When the gas-phase ligand exchange Cu(acac)2 + SiH(CH3)3 → CuH(acac) + Si(CH3)3(OC(CH3)(CHC(CH3)(O))) (acac: acetylacetonate) is calculated with ωB97X-D3(BJ), the d(Cu-O) for the reacting bond of reactant 1 is 1.92 angstrom, the Mayer's bond order for the reacting copper-oxygen bond in the first-listed reactant is 1.16, the Hirshfeld partial charge on the Cu atom of the first reactant is 0.65 e, the r(Si-H) for the reacting bond of reactant 2 is 1.49 angstrom, the MBO of the reacting Si–H bond in reactant 2 is 0.94 and the q(Si) (Hirshfeld, second reactant) is 0.36 e.